InAlP2 (space group I-42d) (+1.5% biaxial strain in the (001) plane) was studied in DFT (PBEsol) (remark: without LO-TO splitting), where its highest Γ-point phonon frequency equals 428 cm^-1.
Within r2SCAN meta-GGA, TiRh5 (space group Cmmm) is found to have a wavenumber of the lowest-lying optical phonon at the Brillouin zone centre (negative if imaginary) of 134.9 cm^-1.
Ca2BiIO6 (space group R3) was studied in DFT (PBEsol), where its wavenumber of the lowest-lying optical phonon at the Brillouin zone centre (negative if imaginary) equals 108.5 cm^-1, its ε∞ (isotropic average) equals 5.809 and its directionally averaged long-wavelength refractive index equals 2.410.
Within DFT-LDA, K2Sn2PSb (space group P3m1) is found to have a formation energy per atom of -0.34 eV per atom.